| compound | system | functional | calculated band gap [eV] |
|---|---|---|---|
| iridium monoboride | film, in (11-20) orientation,, ≈14 Å thick, Ir → Ru substitution at the outermost Ir sites | r2SCAN | 0.0 |